free-standing Hf₀.₅Zr₀.₅O₂ slab (parent phase: antipolar orthorhombic Pbca, orientation: (100), cation layers: 6), Miller indices referred to a 10.0 × 5.2 × 5.1 Å cell, alternating Hf and Zr planes, 2 HF adsorbed per 27 Å² cell on each surface by r2SCAN+rVV10 (remark: not checked against measurements; the bare film is only metastable) -> energy change from the bare film (per HF taken up, negative if favorable) -2.532 eV
free-standing (001) slab of tetragonal (P42/nmc) ZrO₂ with 6 cation layers, indexing cell: 3.6 × 3.6 × 5.2 Å, adsorbate: O (as peroxide), coverage per face: 2 O per 26 Å² cell by LDA on r2SCAN+rVV10 geometries (remark: not checked against measurements; the bare film is only metastable) -> energy change from the bare film (per O added as a peroxide, taking up O2, negative if favorable) -0.171 eV
free-standing (100) slab of polar orthorhombic (Pca21) HfO₂ with 6 cation layers, polar axis [001], H₂O-covered surfaces (2 H₂O/25 Å² each) by r2SCAN on r2SCAN+rVV10 geometries (remark: the same calculation in r2SCAN+rVV10 missed its lab check; the bare film is only metastable) -> energy change from the bare film (per H2O taken up, negative if favorable) -1.421 eV